Ge(110), with one H on each top Ge atom, etch step (*Ge)(*GeH)2Ge(OH) + H2O(g) → (*Ge)(*GeH)Ge(OH)2 + *GeH2 (H2O breaking the Ge-Ge chain bond), 1.36 nm² cell
functional: transition-state theory on rev-vdW-DF2//r2SCAN+rVV10
remark: r2SCAN+rVV10 missed its lab check on barriers
log10 of the forward rate per vacant site (s⁻¹) from the gas at a reactant partial pressure of 1 Torr and 25 °C: -25.9
log10 of the forward rate per vacant site (s⁻¹) from the gas at a reactant partial pressure of 1 Torr and 250 °C: -14.0
log10 of the forward rate per vacant site (s⁻¹) from the gas at a reactant partial pressure of 1 Torr and 600 °C: -7.6
log₁₀ of the surface reaction rate constant k (s⁻¹) from the adsorbed state at 25 °C: -21.7
log₁₀ of the surface reaction rate constant k (s⁻¹) from the adsorbed state at 250 °C: -7.9
log₁₀ of the surface reaction rate constant k (s⁻¹) from the adsorbed state at 600 °C: -0.6

the reactant complex of the gas-phase protolysis ZnCl2 + (CH3)2NNH2 → Zn(CH3N(CH3)NH)Cl + HCl, singlet
functional: ωB97M-V//ωB97X-D3(BJ)
remark: not checked against measurements
ΔH(298 K) relative to separated reactants: -108.5 kJ/mol

amorphous Al2O3 with an amorphous ZrO2 overlayer, interstitial H (charge +1; 2.4 Å into the amorphous ZrO2 from the interface; nearest its centre are H at 0.0 Å, O at 1.0 Å and O at 1.7 Å) in a stack
functional: PBEsol on HSE06 geometries
remark: atoms' shifts narrowly missed their lab check; one small model of the interface
initial-state Zr 3d BE with the defect minus that without it, for one atom 2.7 Å from the defect center: 0.22 eV
defect-induced Zr 3d XPS binding energy shift in the initial-state approximation, averaged over 2 atoms located 2.8 Å from the center of the defect: 0.15 eV
initial-state O 1s BE with the defect minus that without it, for one atom 3.1 Å from the defect center: 0.21 eV
defect-induced O 1s core-level binding energy shift (initial-state approximation, mean of 2 atoms at 3.3 Å from the defect centre, lower-valued of 2 groups there): 0.27 eV
defect-induced O 1s core-level binding energy shift (initial-state approximation, single atom at 3.3 Å from the defect centre, higher-valued of 2 groups there): 0.32 eV
defect-induced O 1s XPS binding energy shift in the initial-state approximation, averaged over 2 atoms located 3.4 Å from the center of the defect: 0.12 eV

crystalline CuCl in F-43m, etch reaction CuCl(s) + CH4(g) → Cu(CH3)(g) + HCl(g)
functional: RPBE//r2SCAN+rVV10
remark: only r2SCAN+rVV10 has a lab check's verdict
energy of the overall reaction per atom removed: 2.62 eV

single Ga atom adsorbed on clean InP(110)
functional: transition-state theory on rev-vdW-DF2 with r2SCAN+rVV10's prefactor
remark: the same calculation in r2SCAN+rVV10 missed its lab check on barriers
hop frequency per pathway in the second easiest direction at 25 °C: 150000 s⁻¹
hop frequency per pathway in the second easiest direction at 100 °C: 3.9e+06 s⁻¹
hop frequency per pathway in the second easiest direction at 250 °C: 1.6e+08 s⁻¹
hop frequency per pathway in the second easiest direction at 400 °C: 1.3e+09 s⁻¹

initially bare wurtzite ZnO(10-10), after adsorbing 3.0 HCl per nm², 1.34 nm² cell
functional: HSE06//r2SCAN+rVV10
shift of the vacuum level from the unmodified surface, relative to the potential deep in the slab: 0.51 eV

the first transition state in the aqueous cleavage of the Zr-N bond of ZrF3-NH2 (a cluster model of the oxidised surface of a nitride of Zr) by HF, 3 further explicit waters, etchant at 1 mol/L, a path on which the metal first binds the new group; at this point: Zr-F forms and H transfer
functional: ωB97M-V/SMD//B3LYP-D4
Zr-N Wiberg bond order (bond to the leaving group): 0.42
IAO partial charge of the central Zr: 1.92 e
IAO charge q(N) of the leaving atom: -0.77 e
WBI(Zr–F, forming): 0.07

baddeleyite (ZrO2), S-for-O substitution, charge -1, spin 1/2, on the O site with 3 Zr at a mean 2.09 Å, about C1 symmetry, nucleus: Zr with 7 O at 2.07 to 2.28 Å, 3.17 Å from the atom with the most spin
functional: DD-PBE0 on HSE06 geometries
remark: hardly checked against measurements for such a metal; the orbital term is left out, and may be large; the isotropic part lacks core polarization
⁹¹Zr dipolar hyperfine term T (A∥ = a_iso + 2T): -6.54 MHz

amorphous oxide with a metal composition of In:Ga:Zn = 1:1:4, metal with a share of the trapped electrons at an O vacancy holding one H (charge -1; with two electrons trapped on metals)
functional: LAK on r2SCAN geometries
remark: such values missed their lab check, which had only other elements; a learned potential made the glass; most sites may ionize in a larger cell; some sites include a lasting rearrangement of the glass; most sites are probably less stable than at charge +1
mean abs(C_Q) of ¹¹⁵In over 15 sites where the atom is In: 261 MHz
¹¹⁵In C_Q magnitude (min. of 15 In sites): 136 MHz
highest absolute value of C_Q(¹¹⁵In) across 15 sites occupied by indium: 467 MHz
variability (1 SD) in the magnitude of the ¹¹⁵In QCC (C_Q) across 15 In-occupied sites: 89 MHz
¹¹⁵In NMR quadrupolar coupling magnitude abs(C_Q), averaged over the 5 sites with 3 In–O bonds each: 266 MHz
¹¹⁵In NMR quadrupolar coupling magnitude abs(C_Q), averaged over the 7 sites with 4 In–O bonds each: 226 MHz

I atom transfer from adsorbed NiI2 to the Al-terminated Ni2Al3(10-11) surface, leaving NiI*
functional: harmonic transition-state theory on rev-vdW-DF2
remark: this method missed its lab check on barriers
log10 of the forward rate constant in s⁻¹ at 200 °C: 11.5
log10 of the forward rate constant in s⁻¹ at 300 °C: 11.6
log10 of the forward rate constant in s⁻¹ at 400 °C: 11.7
log10 of the reverse rate constant in s⁻¹ at 300 °C, per site at unit coverages: 10.9

Ru in P63/mmc, Mo-F pair (Mo on Ru's site and F off-centre on a vacant Ru site), 96-site supercell, 3.20 Å apart, on lattice sites 2.65 Å apart, sharing no host neighbours, F beside 3 Ru
functional: PBEsol on rescaled r2SCAN geometries
remark: the same calculation in r2SCAN missed its lab check on indium's pairs in Cu and Ag; may include binding to the vacancy beside F; the interaction reaches far, so further shells and periodic images may matter
Eb (positive if bound): 0.013 eV

Zn-O bond-breaking reaction between H2SO4 and Zn(OH)(H2O)2-OZn(OH)(H2O)2 in water (model cluster for oxides of In, Ga, Zn or Sn, including IGZO and ITO), 1 M pre-complexed etchant, +3 explicit H2O, new metal-ligand bond forms first
functional: ωB97M-V/SMD//B3LYP-D4
remark: this method missed its lab check; includes the metal's uptake of water; the metal may hold too few waters; forms with a further bridge, which can be much lower, were left out
Gibbs free energy change at 25 °C from the separated reactants to transition state 1 (Zn-O bond-forming step): -115.4 kJ/mol
ΔG of TS2 vs. separated reactants (Zn–O cleavage, 25 °C): -95.4 kJ/mol
Gibbs energy ΔG of the post-reactive complex relative to the reactants at infinite separation (25 °C): -107.1 kJ/mol

otherwise Cl-covered Ge(001)-2×1, reaction I* + H* → HI(g) (recombinative desorption) at the two atoms of one dimer (Ge-I and Sn-H), 2.56 nm² cell
functional: HSE06-D3(BJ)//r2SCAN+rVV10
remark: r2SCAN+rVV10 missed its lab check on barriers
barrier height: 1.21 eV
reverse activation energy from the adsorbed products: 0.20 eV
energetic span of the reaction path, desorption included (largest rise from any state to a later one): 1.91 eV

4H-SiC in P63mc, Sc on Si's site next to Ti on Si's site, 4H polytype, charge 0, spin 1/2, on the quasi-cubic site of Si and the quasi-cubic site of Si, about C1 symmetry, nucleus: C with 4 Si at 1.87 to 1.90 Å, 2.8 Å from the atom with the most spin, the lower in isotropic coupling's size of 2 such
functional: DFT-HSE06
smallest-magnitude principal value of the ¹³C hyperfine tensor: 8.00 MHz
principal ¹³C hyperfine coupling constant of intermediate magnitude: 8.17 MHz
largest-magnitude principal value of the ¹³C hyperfine tensor: 29.9 MHz
core-polarization correction to the ¹³C Fermi-contact hyperfine coupling: -7.77 MHz

F-43m InSb host with aluminum incorporated at 3.12% of the indium lattice positions (4.5×10²⁰ cm⁻³), periodic impurity array (q = 0), undoped r2SCAN+rVV10 latt. params., w/o SOC
functional: TASK on r2SCAN geometries
remark: not checked against measurements
free carriers per dopant in the host bands: 0.00

elementary step AlH(CH3)2* → Al(CH3)2* + H* on Al3Sc(111) (Al/Sc termination, Br precoverage 8.6 nm⁻²), simulation cell of 1.16 nm² in the surface plane
functional: harmonic transition-state theory on r2SCAN+rVV10//rev-vdW-DF2
remark: the same calculation in rev-vdW-DF2 missed its lab check on clean surfaces' barriers; the saddle has no imaginary mode on a rigid slab
log10 of the forward rate constant in s⁻¹ at 200 °C: 12.6
log10 of the forward rate constant in s⁻¹ at 300 °C: 12.6
log10 of the forward rate constant in s⁻¹ at 400 °C: 12.6

an N vacancy near the interface of HfO2 on GaN(0001), 1.5 Å into the GaN from interface 1, the Ga face, (0001), of GaN against HfO2
functional: HISS
remark: one site in one model; a metastable level in HSE06; the same calculation in HSE06 missed its lab check
(0/-1) charge transition level above the VBM of GaN: 3.17 eV

Mn3 cluster on Rh(111), most favorable adsorption geometry found, cluster unreacted with the surface
functional: r2SCAN+rVV10
remark: this method missed its lab check; the slab's magnetism may be an artefact
per-atom dissociation energy of the supported cluster into isolated adatoms: 0.10 eV
detachment energy of one atom to an isolated adatom: 0.29 eV
cluster binding energy per atom with respect to atoms in vacuum (> 0 if bound): 3.82 eV

4H-SiC:Te (P63mc, 0.781% of C sites, [Te] = 3.8×10²⁰ cm⁻³), periodic array of neutral dopants, hexagonal site beside 4 Si, at the undoped r2SCAN lattice, site symmetry m, no SOC
functional: DFT-r2SCAN
remark: not checked against measurements; another form is close in energy, and other methods may prefer it; other states lie between the host-like edges
computed doped-minus-undoped band gap difference using the host-like band edges: -0.048 eV

H3O⁺-assisted Ga–P bond oxidation by H2O2 in aqueous solution for the Ga(OH)2(H2O)-PH2 cluster model of GaP, +3 explicit H2O, [preassociated etchant] = 1 M, stepwise oxidation
functional: r2SCAN-D4/SMD//B3LYP-D4
remark: this method missed its lab check; the change with temperature is unreliable; the metal has fewer neighbors than in many solids, so may react far more easily than its film; the metal may hold too few waters; ωB97M-V's barriers on metals are below measured ones
lg(k/s⁻¹) per bond from Eyring theory at 80 °C and c(preassociated etchant) = 1 mol/L: 6.2

clean InN(10-10) surface, reaction N2H4(g) → N2H3* + H* (dissociative adsorption; N2H3 goes to the In atom and H to the N atom) at two bonded surface atoms (bare In and bare N), 1.61 nm² slab cell
functional: r2SCAN+rVV10
remark: not checked against measurements
adsorption energy prior to reaction, negative for binding: -1.92 eV
E_rxn (product vs. separated reactants): -2.84 eV

Re in P6_3/mmc, Y impurity
functional: RPBE on r2SCAN geometries
remark: the same calculation in r2SCAN missed its lab check on differences between solutes; may not be converged with the cell's size; this route is in doubt
equilibrium vacancy-mechanism diffusion activation energy Q, measured from its lowest-energy site: 3.83 eV

diffusion of the interstitial H along the coincidence interface of Si-terminated CoSi2(111) with Ru(0001), 7:13 interface supercell, azimuthal rotation 5.2°, misfit strain of 2% and 2% taken up by Ru
functional: DFT-PBEsol
remark: the same calculation in r2SCAN missed its lab check; an idealized interface
activation energy for migration along [-101]: 0.46 eV
activation energy for migration along [1-21]: 0.46 eV
excess migration barrier over bulk for the easiest direction: 0.16 eV
migration barrier in the easiest direction minus the bulk's, plus the segregation energy: -0.60 eV

SiH3(NiPr2) adsorbed on bare rutile TiO2(110), coverage 0.87 per nm², reacted: its Si on 1 O, rearranged, and in the adsorbate 1 Si-H bond opened and 1 N-H bond formed
functional: RPBE-D3//r2SCAN+rVV10
remark: not checked against measurements; electrons probably enter the slab's conduction band, so it's sensitive to the cell and method; depends on the slab's thickness; other products may be lower
adsorption energy of the reacted state relative to the gas-phase molecule (negative if exothermic): -2.14 eV

one Br atom on free-standing monolayer 1H-MoS2 with O in place of one S of the upper face
functional: transition-state theory on HSE06-D3(BJ) on r2SCAN+rVV10 geometries
remark: not checked against measurements; bonds of the sheet break open; new bonds form within the sheet; the atom probably desorbs more easily than it passes; rough, by a factor of ten or more; no tunnelling
log10(k / s⁻¹) for passage through the sheet from the landing site on approach from above, 25 °C: -120.8
log10(k / s⁻¹) for passage through the sheet from the landing site on approach from above, 400 °C: -47.4

surface reaction Al(C2H5)3* + ZrCl4* → Al(C2H5)3Cl* + ZrCl3* on an Al-terminated (110) slab of D0_23 ZrAl3
functional: optB88-vdW//rev-vdW-DF2
remark: this method puts whole depositions too far uphill
ΔE_rxn (species adsorbed separately): 0.80 eV

the reaction Mo((CH3)3CN)2(N(CH3)2)2* → Mo((CH3)3CN)2(CH3NCH2)(N(CH3)2)* + H* on Mo(321) precovered with 7.8 O per nm², 1.67 nm² cell
functional: r2SCAN+rVV10//rev-vdW-DF2
remark: the same calculation in rev-vdW-DF2 missed its lab check on clean surfaces' barriers; the layer rearranges into a higher form than its reference, and a lower one may exist; it may split as it lands
forward activation barrier from the adsorbed reactant: 0.81 eV

aq. HO2⁻ oxidation of GeF3-SnH3 (Ge-Sn bond, cluster model for GeSn), 1 M etchant, +3 explicit H2O, multi-step oxidation
functional: LC-ωPBE-D3(BJ)/SMD//B3LYP-D4
remark: this method missed its lab check; another path, with a much lower barrier, may be taken instead; a lower path may exist
Gibbs free energy barrier at 25 °C (largest rise from the reactants or any preceding minimum, including off-path minima): 105.7 kJ/mol
base-10 logarithm of the per-bond Eyring rate in s⁻¹ at 25 °C and an etchant concentration of 1 mol L⁻¹: -5.7

amorphous In-Ga-Zn oxide (In:Ga:Zn = 1:3:6), O atom (of a hydroxyl; neighbours Zn at 2.01 Å (which has 4 O), Zn at 2.01 Å (4 O), Ga at 2.03 Å (5 O); H at 0.997 Å; 1.0 Å from the defect) at interstitial H (charge +1; as a hydroxyl; nearest metals Zn at 2.3 Å, Zn at 2.4 Å, Ga at 2.5 Å, Zn at 2.6 Å and Ga at 2.7 Å)
functional: r2SCAN with half a core hole
remark: such values missed their lab check; a learned potential made the glass
oxygen K-edge absorption threshold shift ΔE relative to the same atom in the absence of the defect: 1.88 eV
O K-edge XAS centroid shift vs. the same atom in the defect-free structure: 1.22 eV

fluorite CaF2, Na–vacancy defect pair (Na_Ca–V_F), defect charge of 0
functional: DFT-r2SCAN
F Bader charge averaged over 3 atoms located 2.1 Å from the center of the defect: -0.85 e
F Bader charge averaged over 3 atoms located 3.0 Å from the center of the defect: -0.84 e
Ca Bader charge averaged over 3 atoms located 3.2 Å from the center of the defect: 1.68 e
F Bader charge averaged over 3 atoms located 3.4 Å from the center of the defect: -0.85 e
QTAIM charge of a single F atom 3.6 Å away from the defect centre: -0.84 e
Ca Bader charge averaged over 2 atoms located 4.8 Å from the center of the defect: 1.69 e

amorphous InGaZnO4 with an amorphous Al2O3 overlayer, Al atom (bonded to 4 O at 1.74 to 1.85 Å; 3.2 Å from the defect's centre; 1.0 Å into the amorphous Al2O3 from the interface) at an O vacancy with added H (charge +3; 0.4 Å into the amorphous InGaZnO4 from the interface) in a stack
functional: PBEsol ΔSCF on HSE06 geometries
remark: atoms' shifts narrowly missed their lab check; one small model of the interface; includes a wider rearrangement of the stack; an unsure alignment; atoms move off their sites; the passivant doesn't stay bonded at the defect; the frozen core made Al's shifts 12% off in test molecules
Al 2p BE shift (reference: mean peak position inside the amorphous Al2O3, defect absent): 1.27 eV
initial-state Al 2p CLS vs. the mean line of the defect-free a-Al2O3 interior: 1.38 eV
Al 2p binding energy shift arising from final-state effects, relative to the average line inside the amorphous Al2O3 in the absence of the defect: -0.11 eV

amorphous InGaZnO4 with no adsorbates, band of the symmetric C-H stretch of CH3 bonded to Ga (one mode per cell) at the reacting site before the step AlMe2* → AlMe* + Me* (earlier: AlMe3 monomer dissociates at its bond to Me), lateral cell size 1.2 nm²
functional: r2SCAN+rVV10
remark: not checked against measurements; one small patch, and a learned potential made the glass
IR band intensity per simulation cell (electric field along the surface normal): 1.3 km/mol